Calculated properties

Within HSE06 hybrid DFT, Y3Cu8MgO16 (P1) is found to have a formation energy per atom of -1.54 eV per atom.
ZnIr2Te4 (Fd-3m) was studied in r²SCAN+rVV10, where its modulus of rigidity equals 40 GPa and its Young's modulus equals 103 GPa.
Within r²SCAN, for the best-conducting or the mean polarisation, Y3Ge7 (Cmmm) is found to have a lowest plasmon energy for the electric field along the most conductive direction or averaged over directions of 16.00 eV.
CdIn2SiAs4 (I-42m) was studied in HSE06 hybrid DFT, where its calculated energy band gap equals 0.98 eV.